First-principles data

With r2SCAN, we obtain for Ge4SiSn3 (Pm) an average distance between Sn and its 4 nearest neighbours of 2.700 Å and an average distance between Si and its 4 nearest neighbours of 2.560 Å. Calculations on Si3Sn (P2/m) with r2SCAN yield an average distance between Sn and its 4 nearest neighbours of 2.596 Å.